Simulation summary

monoclinic HfO$_2$ (P2$_1$/c, No. 14), $\mathrm{C_{O}}$–$\mathrm{C_{O}}$ center, charge +1, spin 1/2, on the O site with 3 Hf at a mean 2.08 Å and the O site with 3 Hf at a mean 2.08 Å, about C1 symmetry, nucleus: O with 4 Hf at 2.10 to 2.29 Å, 3.63 Å from the atom with the most spin
functional: r2SCAN on HSE06 geometries
oxygen-17 quadrupole coupling constant (QCC): 0.73 MHz
local spin population from Voronoi analysis: 0.017 electrons

alpha-quartz SiO$_2$ (P3$_2$21, No. 154), $\mathrm{H_{i}}$–$\mathrm{P_{Si}}$ center, charge +1, spin 1/2, about C1 symmetry, nucleus: O with 2 Si at 1.62 Å, 3.22 Å from the atom with the most spin
functional: r2SCAN on HSE06 geometries
remark: this charge is never the stable one
oxygen-17 quadrupole coupling constant (QCC): -5.01 MHz
local spin population from Voronoi analysis: 0.018 electrons